## ScNi$_{2}$Pt$_{2}$Au (space group Imm2)
SCAN+rVV10 results
remark: doubtful: the cell and its end members may not have kept one structure
ΔH$_{mix}$ relative to ScNi$_{4}$Au (F$\bar{4}$3m) and ScPt$_{4}$Au (F$\bar{4}$3m): -94.12 meV/atom

## ScNiPt$_{3}$Au (space group R3m)
DFT (LDA) results
remark: doubtful: it includes the strain energy of another functional's geometry
ΔH$_{mix}$ relative to ScNi$_{4}$Au (F$\bar{4}$3m) and ScPt$_{4}$Au (F$\bar{4}$3m): -56.16 meV/atom